Computed values

CsH (P63/mmc), (10-10) surface, 7.4 Å film; HSE06; electron affinity 0.43 eV
orthorhombic BaLaNO (No. 29), (100) facet, thickness t = 7.4 Å; PBEsol; electron affinity 1.28 eV
BaPdO3 (C2/m), (010) surface, 8.4 Å film; HSE06; electron affinity 3.44 eV
Na5BrI4 (I4/mmm), (110) surface, 12.7 Å film; r²SCAN; electron affinity 1.74 eV
WTe2, Se substituting for Te in a sheet, 7.14% Se; r²SCAN (remark: doubtful); electron affinity 3.76 eV
rhombohedral ordered In0.8Ga0.2As (No. 160), (11-20) facet, thickness t = 8.5 Å; HSE06; electron affinity 3.78 eV
PbS (P63/mmc), (11-20) surface, 8.1 Å film; HSE06; electron affinity 3.30 eV [experimental value: PbS (Fm-3m): electron affinity = 4.6 eV (300 K)]
γ-H4NBr, two-dimensional (2D) nanosheet, 2 layers thick; r²SCAN; electron affinity 2.39 eV
trigonal Mg2CdHgTe4 (No. 156), (11-20) facet, thickness t = 11.4 Å; SOGGA; electron affinity 3.90 eV
α-Mg2C3, (100) facet, thickness t = 15.8 Å; r²SCAN+D4; electron affinity 3.24 eV
SrY2F8 (C2), (001) surface, 15.4 Å film; PBEsol; electron affinity 1.48 eV
trigonal Ga3N2P (No. 156), (11-20) facet, thickness t = 5.1 Å; HSE06; electron affinity 3.99 eV
orthorhombic ordered InP0.5As0.5 (No. 31), (100) facet, thickness t = 6.3 Å; PBEsol; electron affinity 4.60 eV
monoclinic Sr2ScBiO6 (No. 14), (010) facet, thickness t = 8.7 Å; r²SCAN+D3(BJ)-ATM; electron affinity 4.74 eV
Ga5P3As2 (C2), (100) surface, 17.5 Å film; LDA; electron affinity 3.83 eV
Re2SSeTe2, point defect Po_S in a sheet, substituted fraction x = 1/6; HISS (remark: doubtful: the cell isn't fully relaxed); electron affinity 3.82 eV
orthorhombic Lu2Te3 (No. 70), (001) facet, thickness t = 12.6 Å; HSE06; electron affinity 3.64 eV
orthorhombic SnGe5 (No. 36), (110) facet, H-passivated thin film, t = 12.3 Å; TM; electron affinity 3.56 eV
cubic elpasolite Cs2KInCl6, (110) facet, thickness t = 11.5 Å; HSEsol+SOC; electron affinity 2.83 eV
cubic Cs2CeI6 (No. 225), (111) facet, thickness t = 20.3 Å; SCAN+rVV10; electron affinity 5.08 eV
rhombohedral MgLa2HfO6 (No. 148), (11-20) facet, thickness t = 11.4 Å; HSE06; electron affinity 1.53 eV
triclinic Zn3Sb2 (No. 2), (100) facet, thickness t = 12.7 Å; HSE06; electron affinity 3.84 eV
ilmenite NiTiO3 (R-3), (11-20) surface, 7.5 Å film; r²SCAN+rVV10 (remark: not the ground state); electron affinity 5.08 eV
orthorhombic YAlN2 (No. 33), (010) facet, thickness t = 10.5 Å; HSE06; electron affinity 1.49 eV